DFT results

We ran r2SCAN on Na2C3O2 (space group C2/c) and found that its stiffness coefficient c11 is 55.3 GPa, its stiffness coefficient c12 is 33.3 GPa, its stiffness coefficient c13 is 18.6 GPa, its stiffness coefficient c22 is 108 GPa, its stiffness coefficient c23 is 18.7 GPa and its stiffness coefficient c33 is 58.1 GPa.
We ran r2SCAN on Ge1 Hf1 Ru2 (space group #225) and found that its stiffness coefficient c11 is 405 GPa, its stiffness coefficient c12 is 147 GPa and its stiffness coefficient c44 is 103 GPa.